First-principles data

formula, case, functional, shortest bond length from Sr to the ligand's carboxyl O [Å], longest bond length from Sr to the ligand's carboxyl O [Å], bond length from Sr to the ligand's alcohol OH [Å], bond length from Sr to hydroxide [Å], shortest bond length from Sr to water [Å], longest bond length from Sr to water [Å]
Sr(C6H5O7)(OH)(H2O)4²⁻ ion in water solution, "distorted square antiprismatic, singlet, ligand bound by 1 alcohol OH and 2 carboxyl O, protonated at coordinated alcohol O; ligand, in any protonation state: citrate", B3LYP-D4/C-PCM with no outer waters, 2.525, 2.582, 2.567, 2.565, 2.646, 2.747